{"formula": "HfRuPdGa", "sg": "I-4m2", "xc": "DFT-r2SCAN", "density of states within about 0.2 eV of the Fermi level [states/eV per atom]": 0.255, "mean Fermi velocity [10⁵ m/s]": 7.209}